DFT results

EtCpH adsorbed on Al/Ni-terminated NiAl(110), EtCpH: 1-ethylcyclopentadiene by r²SCAN+rVV10//rev-vdW-DF2 (remark: the same calculation in rev-vdW-DF2 missed its lab check on binding energies) -> ΔG_ads (harmonic approximation, 200 °C, 10 Pa) 0.43 eV, ΔG_ads (harmonic approximation, 300 °C, 10 Pa) 0.70 eV, ΔG_ads (harmonic approximation, 400 °C, 10 Pa) 0.97 eV
α-aluminum oxide, point defect N_O, uncharged, 1 unpaired spin per defect, 1×10^20 defects per cm³, mean over directions by r²SCAN + T-matrix and Boltzmann transport (remark: this method missed its lab check; leaves out scattering by the defect's spin or reorientation) -> kL (T = 300 K, boundary scattering length 20 nm) 12.9 W m-1 K-1, kL (T = 300 K, boundary scattering length 100 nm) 21.9 W m-1 K-1, kL (T = 300 K, boundary scattering length 1000 nm) 32.5 W m-1 K-1
Cu2O (copper(I) oxide) (space group Pn-3m), point defect Br_O by hybrid DFT (HSE06) (remark: this charge state isn't settled) -> nearest-neighbour Br–Cu distance, charge state +1 2.29 angstrom, Br displacement from the ideal lattice site, charge state +1 0.63 angstrom, nearest-neighbour Br–Cu distance, charge state 0 2.34 angstrom, Br displacement from the ideal lattice site, charge state 0 0.96 angstrom
gaseous Ir(acac)(cod), name: (acetylacetonato)(1,5-cyclooctadiene)iridium by binary-encounter-Bethe (BEB) theory on Hartree-Fock orbitals with an ωB97M-V threshold (remark: not checked against measurements; Hartree-Fock's electronic state may differ from DFT's) -> total electron ionization cross section at 8 eV 0.235 Å², total electron ionization cross section at 10 eV 0.953 Å², total electron ionization cross section at 12 eV 2.69 Å², total electron ionization cross section at 15 eV 6.29 Å², total electron ionization cross section at 20 eV 14.2 Å², total electron ionization cross section at 30 eV 26.5 Å²
Zn-Hf co-doped wurtzite GaN with 25% Zn and 25% Hf on the cation sites, fully relaxed, single Ga24Zn12Hf12N48 SQS by HSE06 on r²SCAN+rVV10 geometries (remark: this method missed its lab check) -> theoretical bandgap energy (counting any defect levels) 2.51 eV
polar orthorhombic (Pca21) Hf0.5Zr0.5O2 with Ge on 6.25% of the cation sites, (001) film at +1% biaxial strain, one quasi-random Hf15Zr15Ge2O64 cell, single domain, axis 1 the long one and 3 along the polarization as counted from fluorite by r²SCAN+rVV10 (remark: not checked against measurements) -> elastic modulus C44 82 GPa, elastic modulus C55 53 GPa, elastic modulus C66 95 GPa
one Pd atom on free-standing graphene with a divacancy rebuilt as three pentagons and three heptagons, where it lands, in a periodic sheet of 70 atoms by r²SCAN+rVV10 -> work function on the adatom side of the sheet 4.29 eV
bare Si(100) slab with p(2×2) dimer buckling, Si atom (bonded to 4 I) of intact adsorbed SiI4, 0.85 nm⁻² coverage by r²SCAN+rVV10 (remark: at best metastable, as a reacted form is lower) -> Si-I bond length (min) 2.44 angstrom, max. Si-I bond distance 2.55 angstrom, Δz above the uppermost heavy atom of the adsorbate-free surface 3.1 angstrom
non-crystalline In–Ga–Zn oxide with [In]:[Ga]:[Zn] = 1:3:6, O atom (bonded to 1 Ga and 2 Zn; 3.81 Å from the defect) at an O vacancy (charge 0; the missing O was bonded to 1 In, 1 Ga and 2 Zn; nearest metals Ga at 1.7 Å, Zn at 1.7 Å, Zn at 1.9 Å, In at 2.8 Å and Ga at 3.5 Å) by DFT (r2SCAN) (remark: such values missed their lab check; a learned potential made the glass) -> ¹⁷O NMR quadrupolar coupling parameter C_Q 5.56 MHz, EFG asymmetry parameter η 0.29
InP (indium(III) phosphide), point defect Au_In, defect charge of -2 by PBEsol (partly with r²SCAN force constants) + T-matrix (remark: not checked against measurements; the defect's scattering is probably a little low; a weak resonance can come from the cell's size) -> resonance frequency for phonon scattering 1.2 THz
amorphous InGaZnO4 of low density (5.24 g/cm³), Zn atom (neighbours O at 1.87, 1.90 and 1.94 Å; nearest metal Ga at 3.12 Å; 3.5 Å from the defect) at interstitial H (charge +1; as a hydroxyl; nearest metals Zn at 2.5 Å, In at 2.7 Å, Ga at 3.2 Å, Ga at 3.4 Å and Zn at 3.5 Å) by DFT (r2SCAN) (remark: not checked against measurements; a learned potential made the glass; without the cell's charged background, about 0.2 eV higher per unit of positive charge; with the core hole its sign may differ) -> initial-state ΔBE(Zn 1s) vs. the Zn mean in the defect-free film 0.92 eV, change in the atom's initial-state Zn 1s binding energy on introducing the defect 1.13 eV
Si3Ge (P-4m2) with Sn on 3.12% of the Ge sites (3.8×10²⁰ cm⁻³), ordered alloy, periodic array of neutral dopants, at the undoped r2SCAN lattice, no spin-orbit coupling by DFT (r2SCAN) (remark: the same calculation in HSE06 missed its lab check) -> theoretical change in Eg with doping (host-like valence edge to host-like conduction edge) -0.020 eV
gas-phase reaction GeI4 + H2O → GeI3(OH) + HI by transition-state theory on PBE0-D3(BJ) (remark: not checked against measurements; the barrier from the reactants' complex may be much higher) -> log10 of the pseudo-first-order rate coefficient (s⁻¹) at 200 °C under 100 Pa of the co-reactant -7.8, log10 of the pseudo-first-order rate coefficient (s⁻¹) at 300 °C under 100 Pa of the co-reactant -5.9, log10 of the pseudo-first-order rate coefficient (s⁻¹) at 400 °C under 100 Pa of the co-reactant -4.6
pseudomorphic V on Fe(110) by DFT (PBEsol) (remark: the same calculation in r2SCAN+rVV10 missed its lab check on wetting; the program warned about an electronic state) -> mean adatom binding energy in the first ML, gas-phase atom reference (positive = bound) 6.01 eV
a-HfO2 (6.7 OH/nm²), tetrakis(tert-butoxo)hafnium adsorbed on a full inhibitor layer of aniline (bound by aniline + OH* → C6H6N* + H2O; 4.2 per nm²), less one molecule per cell,, A = 1.19 nm², P = 10 Pa by transition-state theory on optB88-vdW//r²SCAN+rVV10 (remark: not checked against measurements; crowded by its periodic images; one patch of a glass that a learned potential made; with estimated vibrations) -> log10 of the equilibrium fractional coverage by the intact molecule at 250 °C, ignoring reactions -3.3
vacuum-separated ZrO2 (110) slab containing 6 cation planes and constructed from the tetragonal structure (space group P42/nmc), 2 adsorbed HF per face per 26 Å² surface unit cell, indices based on a 3.6 × 3.6 × 5.2 Å unit cell by HSE06 on r²SCAN+rVV10 geometries (remark: this method missed its lab check; sensitive to the arrangement of H; the k-mesh can miss a band edge) -> mean bulk-based ionization potential (IP) of the top and bottom surfaces 8.34 eV
graphite (0001), one impact of a neutral 5 eV Ar atom, incident axis tilted 45° from the surface normal, two top-layer C atoms 1.90 and 1.47 Å off axis, slab T = 0 K, at the time step of largest force on the projectile by DFT (r2SCAN) (remark: not checked against measurements; one trajectory, not a mean) -> potential energy with respect to the substrate at rest and the projectile at infinite separation 1.77 eV
R-type (parallel) bilayer InSe sliding from the AbbA BccB state to the AbbA CaaC state, strain: +2% biaxial, stacking order: bottom → top, anions: uppercase by optB86b-vdW (remark: not checked against measurements; sensitive to the choice of valence shells) -> interlayer E_bind 18.88 meV/Å^2, activation energy for interlayer sliding 23.12 meV per unit cell, energy barrier per unit area for interlayer sliding 1.586 meV/Å^2, peak interlayer shear stress τ_max 340 MPa
the reaction CCHCH(O)CHCHC* + O* → CCHCHC(O)CHC* + OH* on Ru(10-15) by optB88-vdW//rev-vdW-DF2 (remark: the same calculation in rev-vdW-DF2 missed its lab check; a much lower path may exist) -> ΔE‡ from the separately adsorbed reactants 2.15 eV
AbA BcB CaC AbA BcB CaC AbA BcB-stacked 8-layer MoS2, site order: bottom to top, uppercase = anion by r²SCAN+rVV10 (remark: not checked against measurements) -> fraction of the CBM probability density in layer 3 from the bottom 0.00 %, fraction of the CBM probability density in layer 4 from the bottom 0.00 %, fraction of the CBM probability density in layer 5 from the bottom 0.00 %, fraction of the CBM probability density in layer 6 from the bottom 0.00 %, fraction of the CBM probability density in layer 7 from the bottom 0.00 %, fraction of the CBM probability density in layer 8 from the bottom 0.00 %
B1 lanthanum antimonide, r2SCAN lattice parameters and atomic positions by LAK + Boltzmann transport with a constant mean free path (remark: not checked against measurements; without dispersion, so weakly bound layers or chains may lie too far apart; its Fermi surface is small, so slight doping could change this greatly) -> transverse orbital magnetoresistance Δρ/ρ at Bλ = 100 T nm (averaged over three axes) 8.4 %, transverse orbital magnetoresistance Δρ/ρ at Bλ = 1000 T nm (averaged over three axes) 270 %, orbital magnetoresistance with field parallel to current (average of three axes, B times mean free path = 100 T nm) 0.86 %, orbital magnetoresistance with field parallel to current (average of three axes, B times mean free path = 1000 T nm) 3.5 %
gas-phase reaction Al(NMe2)2(OiPr) → Al(NMe2)(OiPr) + NMe2 by a collision-limit estimate on ωB97M-V//PBE0-D3(BJ) (remark: not checked against measurements) -> log10(k∞,max/s⁻¹) at 200 °C -23.0, log10(k∞,max/s⁻¹) at 300 °C -15.5, log10(k∞,max/s⁻¹) at 400 °C -10.2
the gas-phase dissociation CHF2I → CF2I + H by PBE0-D3(BJ)//ωB97X-D3(BJ) (remark: not checked against measurements) -> ΔE_diss(0 K) 3.99 eV
aqueous conversion of [Cu(C2H5O7P2)(OH)(H2O)2]²⁻ (square pyramidal, doublet, ligand bound by 2 phosphoryl O, protonated at alcohol O and phosphoryl O) to [Cu(C2H5O7P2)(OH)(H2O)2]²⁻ (square planar, doublet, ligand bound by 1 phosphoryl O, protonated at alcohol O and phosphoryl O), ligand, in any protonation state: 1-hydroxyethane-1,1-diphosphonate by ωB97M-V/SMD//B3LYP-D4 with no outer waters (remark: not checked against measurements) -> standard free energy change ΔG° at 25 °C 21.1 kJ mol⁻¹